## bare W(110) vs. a-SiO2 (4.1 OH/nm²), initial uptake of bis(cyclopentadienyl)dimethylhafnium after the inhibitor trimethoxy(propyl)silane (100 Pa; a layer with a one-molecule gap in each cell wherever it stays), gas-phase precursor at a pressure of 10 Pa
transition-state theory on optB88-vdW//r²SCAN+rVV10 (no better than guessing on published processes) results
remark: r2SCAN+rVV10 missed its lab check on sticking probabilities; first steps on ideal surfaces, not a film's selectivity; one patch of a glass that a learned potential made; the slab has a lower form; this approach missed its lab check on selectivity
log10 uptake rate on W(110) minus log10 uptake rate on SiO2 at 150 °C: 0.0